Computed values

Compound, Space group, Case, Theory, Remark, Result
BaAgAuGeSe4, C2, electron carriers, HSE06 with spin–orbit coupling, -, "highest power factor over relaxation time (with a coefficient of at least 100 microvolt per K, 300 K) 2.9 ×10¹⁰ W/(m K² s); highest power factor over relaxation time (with a coefficient of at least 100 microvolt per K, 600 K) 12 ×10¹⁰ W/(m K² s)"
Ba2WO5, Pnma, "W 4f core level, reference: tungsten, in space group 229", DFT (r2SCAN), -, binding energy from the valence band top 33.00 eV; binding energy shift 1.60 eV; initial state part of the shift 0.04 eV; screening part of the shift 1.56 eV
Ga3PTe3, Cm, -, r2SCAN with spin–orbit coupling, "The undoped crystal's own electrons and holes change the coefficient by 10 μV/K or more up to 10¹⁹ per cm³ at 300 K, up to 10²⁰ at 600 K and up to 10²⁰ at 900 K, and the second set's often at heavier doping and lower temperature too. Those values, of which some even have their sign reversed, hang on the gap, and on giving electrons and holes the same relaxation time. r2SCAN usually makes a gap too narrow. HSE06 gives these bands a gap of 0.38 eV", undoped Seebeck coefficient with scattering by density of states (300 K) -103 μV/K; undoped Seebeck coefficient with scattering by density of states (600 K) -75 μV/K; undoped Seebeck coefficient with scattering by density of states (900 K) -72 μV/K
LaAuS2, Pnnm, -, r2SCAN and r2SCAN+rVV10, -, static dielectric constant 26.2
Hf2Zr2C3, C2/m, -, PBEsol with spin–orbit coupling, -, resistivity rise at 300 K 0.47 % per K; resistivity at 77 K 1.9 μΩ cm; resistivity of 8nm wire along best of three axes at 300 K 28 μΩ cm; current weighted mean free path at 300 K 8.8 nm; Drude lifetime at 300 K 17 fs; electronic thermal conductivity by Wiedemann Franz at 300 K 34 W/(m K)
TiFeAl2, F-43m, at 300 K, DFT (r2SCAN), -, median free path (heat carriers) 21 nm; median speed (heat carriers) 4.0 km/s; median lifetime (heat carriers) 5.3 ps
TmHg, Pm-3m, -, DFT (r2SCAN), -, highest phonon frequency 119 cm-1; mean phonon frequency 70 cm-1; Debye temperature of the mean phonon frequency 135 K; widest phonon gap 0 cm-1; zero point energy 13.1 meV/atom; isochoric specific heat at 298 K 0.134 J/(g K)
LaOBr, P4/nmm, electrons, r2SCAN with spin–orbit coupling, -, Seebeck coefficient at 600 K (doping 1e+18 per cm³) -572 μV/K; Seebeck coefficient at 600 K (doping 1e+19 per cm³) -375 μV/K; Seebeck coefficient at 600 K (doping 1e+20 per cm³) -188 μV/K; Seebeck coefficient at 600 K (doping 1e+21 per cm³) -48 μV/K
wurtzite-stannite copper cadmium germanium sulfide, -, -, r2SCAN with spin–orbit coupling, "The undoped crystal's own electrons and holes change the coefficient by 10 μV/K or more up to 10¹⁹ per cm³ at 900 K, and the second set's often at heavier doping and lower temperature too. Those values hang on the gap, and on giving electrons and holes the same relaxation time. r2SCAN usually makes a gap too narrow. HSE06 gives these bands a gap of 1.67 eV", undoped Seebeck coefficient with scattering by density of states (600 K) -666 μV/K; undoped Seebeck coefficient with scattering by density of states (900 K) -434 μV/K
HgCd2Te3, Cc, hole transport, r2SCAN with spin–orbit coupling, "The undoped crystal's own electrons and holes change the coefficient by 10 μV/K or more up to 10¹⁸ per cm³ at 600 K and up to 10¹⁹ at 900 K, and the second set's often at heavier doping and lower temperature too. Those values, of which some even have their sign reversed, hang on the gap, and on giving electrons and holes the same relaxation time. r2SCAN usually makes a gap too narrow. HSE06 gives these bands a gap of 0.72 eV", Seebeck coefficient at 300 K (doping 1e+18 per cm³) 454 μV/K; Seebeck coefficient at 300 K (doping 1e+19 per cm³) 260 μV/K; Seebeck coefficient at 300 K (doping 1e+20 per cm³) 99 μV/K; Seebeck coefficient at 300 K (doping 1e+21 per cm³) 28 μV/K
Al5Sb3Te3, Pmm2, -, r2SCAN with spin–orbit coupling, "The undoped crystal's own electrons and holes change the coefficient by 10 μV/K or more up to 10¹⁸ per cm³ at 900 K, and the second set's often at heavier doping and lower temperature too. Those values hang on the gap, and on giving electrons and holes the same relaxation time. r2SCAN usually makes a gap too narrow. HSE06 gives these bands a gap of 1.43 eV", undoped conductivity over relaxation time (600 K) 0.00011 ×10¹⁸ per Ω m s; undoped conductivity over relaxation time (900 K) 0.0084 ×10¹⁸ per Ω m s
BaPt2P3, P2_1/c, -, r2SCAN with spin–orbit coupling, "The undoped crystal's own electrons and holes change the coefficient by 10 μV/K or more up to 10¹⁸ per cm³ at 300 K, up to 10²⁰ at 600 K and up to 10²⁰ at 900 K, and the second set's often at heavier doping and lower temperature too. Those values hang on the gap, and on giving electrons and holes the same relaxation time. r2SCAN usually makes a gap too narrow. HSE06 gives these bands a gap of 0.46 eV", undoped Seebeck coefficient (300 K) 61 μV/K; undoped Seebeck coefficient (600 K) 33 μV/K; undoped Seebeck coefficient (900 K) 11 μV/K
ScPtSi, Pnma, -, DFT (r2SCAN), without LO-TO splitting, highest zone-center phonon frequency 380 cm-1
4H-SnS2, P63mc, electrons, r2SCAN with spin–orbit coupling, -, Seebeck coefficient at 300 K (doping 1e+18 per cm³) -490 μV/K; Seebeck coefficient at 300 K (doping 1e+19 per cm³) -295 μV/K; Seebeck coefficient at 300 K (doping 1e+20 per cm³) -122 μV/K; Seebeck coefficient at 300 K (doping 1e+21 per cm³) -37 μV/K
SrCaF2, R-3m, at 300 K, DFT (r2SCAN), -, frequency below which heat is carried (50%) 55 cm-1; frequency below which heat is carried (90%) 134 cm-1
Mg2Cu, Fddd, -, DFT (r2SCAN), -, rms displacement along one axis at 0 K (Mg) 0.061 Å; rms displacement along one axis at 0 K (Cu) 0.047 Å
KMo3Se3, P6_3/m, -, HSE06 with spin–orbit coupling, -, undoped carriers of each sign (300 K) 3.8e+19 per cm³; undoped carriers of each sign (600 K) 5.8e+19 per cm³; undoped carriers of each sign (900 K) 8.1e+19 per cm³
SrCu2SiS4, I222, -, DFT (r2SCAN), has imaginary modes, most imaginary phonon frequency -58 cm-1; highest phonon frequency 534 cm-1; highest longitudinal phonon frequency at gamma 534 cm-1
Sr3BiN, Pm-3m, -, r2SCAN+rVV10, -, rms displacement along one axis at 298 K (Sr) 0.108 Å; rms displacement along one axis at 298 K (Bi) 0.098 Å; rms displacement along one axis at 298 K (N) 0.088 Å
Rb2HfF6 (rubidium hexafluorohafnate), P-3m1, -, DFT (r2SCAN), -, highest polar longitudinal frequency 546 cm-1
K2Ta4O11, R-3c, at 300 K, DFT (r2SCAN), -, frequency below which heat is carried in 100 nm grains (50%) 92 cm-1; frequency below which heat is carried in 100 nm grains (90%) 366 cm-1
gadolinite-(Y) (Y2Be2FeSi2O10), -, -, r2SCAN+U, -, rms displacement along one axis at 0 K (Y) 0.035 Å; rms displacement along one axis at 0 K (Be) 0.057 Å; rms displacement along one axis at 0 K (Fe) 0.041 Å; rms displacement along one axis at 0 K (Si) 0.039 Å; rms displacement along one axis at 0 K (O) 0.053 Å
YbCuSb, P6_3/mmc, -, DFT (r2SCAN), -, highest phonon energy 26 meV
CrF4, C2/c, at 300 K, r2SCAN+U+rVV10, -, frequency below which heat is carried in 100 nm grains (50%) 68 cm-1; frequency below which heat is carried in 100 nm grains (90%) 441 cm-1